{"compound": "O solute at the Σ5(210)[001] STGB in fcc Cu", "system": "one solute atom per 0.86 nm²", "method": "r²SCAN", "remark": "this method missed its lab check", "E_seg,min (from a bulk Cu interstitial site, negative if bound) [eV]": -1.14}